First-principles data

H2O2 adsorbed on Cu(111) | rev-vdW-DF2 | shortest bond from adsorbate O to surface Cu: 2.23 Å | longest O-H bond length within the adsorbate: 0.99 Å | O-O bond length within the adsorbate: 1.48 Å
enol-Hacac adsorbed on clean Cu$_{2}$O(111), adsorbed as the whole molecule, 0.81 per square nanometre | r2SCAN+rVV10 | shortest bond from adsorbate O to surface Cu: 1.85 Å | shortest hydrogen bond (O-H···O, from the adsorbate's H to the acceptor): 1.73 Å | largest change in O-H bond length on adsorption: -0.034 Å | largest change in C-C bond length on adsorption: -0.013 Å | largest change in C-O bond length on adsorption: 0.012 Å